Calculated properties

Ag$_4$S$_3$O$_3$ in P1, no. 1 (under biaxial strain of +1% in the (100) plane) was studied in r2SCANh (remark: doubtful), where its calculated minimum direct energy gap equals 0.832 eV.